First-principles data

Within r2SCAN on r2SCAN+rVV10 geometries, an unsupported 6-cation-layer Hf0.5Zr0.5O2 (100) slab cleaved from the antipolar Pbca phase (indexed with a = 10.0 Å, b = 5.2 Å, c = 5.1 Å, alternating Hf/Zr layers, coverage of 2 H2O per 27 Å² surface cell on each side) (remark: the same calculation in r2SCAN+rVV10 missed its lab check) is found to have a γ_surf (mean of both faces, relative to the crystal and free H2O at 0 K) of -0.1 J m-2 and a [E(slab + n H2O) − E(bare slab) − n E(H2O)]/n of -1.758 eV.
A Cl atom (bonded to Al of the surface) of the adsorbed product of the step MoOCl4 → MoOCl3* + Cl* on uncovered (111) face of aluminum (adsorbed at an areal density of 0.91/nm²) was studied in RPBE ΔSCF on r2SCAN+rVV10 geometries (remark: not checked against measurements; the product may have lower forms), where its chemical shift of the chlorine 2p3/2 binding energy relative to chlorine bonded to molybdenum in MoOCl4 vapour, corrected by adding the work function of the adsorbate-free surface equals -3.74 eV.